Simulation summary

SrCa2Mg9 (space group R-3m, No. 166), neutral strontium-on-magnesium antisite defect (SrMg) (site 2 of 3), 48-atom cell by HISS => D(E) averaged from about 0.4 eV below to about 0.4 eV above E_F 0.491 states/eV per atom
SrCaCuGe2Si (space group Fmmm), neutral Ca-on-Sr antisite, 24-atom cell, from the pure elements by DFT (r2SCAN) => defect formation enthalpy ΔH_f 0.10 eV